Within PBEsol+D3, SrB6 (Pm-3m) is found to have a computed ε(lowest unoccupied) − ε(highest occupied) of 0.000 eV.
A neutral Al-on-Sb antisite in In2Al2As3Sb (R3m) (32-atom cell) was studied in DFT-PBE, where its computed ε(lowest unoccupied) − ε(highest occupied) equals 0.000 eV.
Within DFT-PBEsol, trigonal ordered ZnS₀.₅Te₀.₅ (No. 156) is found to have a computed ε(lowest unoccupied) − ε(highest occupied) of 0.201 eV.
Ge_Si (next to 4 Si) in trigonal ordered Sn₀.₂₅Si₀.₇₅ (No. 164) (1 out of 24) was studied in DFT-PBE, where its computed ε(lowest unoccupied) − ε(highest occupied) equals 0.000 eV.
Within DFT (LDA), MgZn3S3Te (P3m1) is found to have a computed ε(lowest unoccupied) − ε(highest occupied) of 0.178 eV.
Within DFT-PBE, neutral v_La in tetragonal LaAlSi (No. 109) (30-atom supercell) is found to have a computed ε(lowest unoccupied) − ε(highest occupied) of 0.000 eV.
Within PBE+D3(BJ), neutral Bi_Sb (site 4 of 5) in triclinic BiSb₅Te₉ (No. 1) (30-atom supercell) is found to have a computed ε(lowest unoccupied) − ε(highest occupied) of 0.000 eV.
triclinic In₅AlAs₆ (No. 1) was studied in DFT-PBEsol, where its computed ε(lowest unoccupied) − ε(highest occupied) equals 0.000 eV.
Within AM05, Cl substituting for Se in Sn3SeTe2 (P-3m1) (1 in 4) (remark: doubtful: the moment doesn't fit the electron count, so bands are partly filled on this k-mesh) is found to have a computed ε(lowest unoccupied) − ε(highest occupied) of 0.000 eV.
Within DFT-PBEsol, neutral v_Si (site 4 of 5) in trigonal SnSi₅C₆ (No. 156) (48-atom supercell) is found to have a computed ε(lowest unoccupied) − ε(highest occupied) of 0.000 eV.
Within DFT-PBE, trigonal CdHg₅Te₆ (No. 157) is found to have a computed ε(lowest unoccupied) − ε(highest occupied) of 0.000 eV.
Within DFT-HSE06, N_O in a sheet of MgTiO₃ (1 out of 18) is found to have a computed ε(lowest unoccupied) − ε(highest occupied) of 2.606 eV, a total magnetic moment per cell of 1 μ_B and a maximum local spin moment of 0.557 μ_B.
Within DFT (LDA), I_Se in trigonal ZrTiS₃Se (No. 156) (1 out of 4) is found to have a computed ε(lowest unoccupied) − ε(highest occupied) of 0.000 eV.
Within DFT-PBE, rhombohedral LiHgP (No. 160) (+3% biaxial strain in the (111) plane) is found to have a computed ε(lowest unoccupied) − ε(highest occupied) of 0.071 eV.
Within GFN1-xTB (tight binding), neutral v_Si (site 3 of 4) in triclinic Si₈CGe₇ (No. 1) (32-atom supercell) is found to have a computed ε(lowest unoccupied) − ε(highest occupied) of 0.000 eV.
Within DFT (LDA), neutral v_Mo (next to 6 S) in trigonal WMo₂S₄Se₂ (No. 156) (36-atom supercell) (remark: doubtful: the moment doesn't fit the electron count, so bands are partly filled on this k-mesh) is found to have a computed ε(lowest unoccupied) − ε(highest occupied) of 0.000 eV.